First-principles data

1. tetragonal Sn1 Ta8 (space group I4/mmm, tetragonal): GGA-PBEsol (remark: without LO-TO splitting) top zone-centre optical mode 178 cm-1